Calculated properties

When strontium vanadate chlorapatite (Sr5V3O12Cl) is calculated with r²SCAN, the density is 4.12 g/cm3, the formation energy with respect to competing phases is -14 meV per atom and the atomization energy per atom is 5.92 eV/atom.
We ran r²SCAN on Mg14CdZnO16 [P4/mmm] and found that its lattice contribution to the thermal conductivity at 300 K, maximized over direction (Boltzmann equation, r2SCAN functional) is 15.94 W m-1 K-1.